First-principles data

[DFT-PBEsol] SnS2 (I-42d): crystal density = 3.705 g/cm3, mean nearest-neighbour (NN) spacing = 2.410 Å, c = 10.05 Å, mean bond length between the Sn site and its 4 nearest neighbours = 2.410 Å; vs experiment: SnS2 (berndtite, P-3m1): density = 4.5 g/cm³ (synthetic)
[DFT-PBEsol] Ba₂PrSbO₆ (Fm3̄m, cubic), +2.4% biaxial strain in the (110) plane: crystal density = 6.551 g/cm3, mean nearest-neighbour (NN) spacing = 2.238 Å, min. Sb–1NN distance = 2.018 Å, longest Sb–X distance (X = first-shell neighbor) = 2.051 Å, εzz (z normal to the (110) plane) = -2.039 %; vs experiment: unstrained Ba2PrSbO6 (Fm-3m): density = 6.676 g/cm³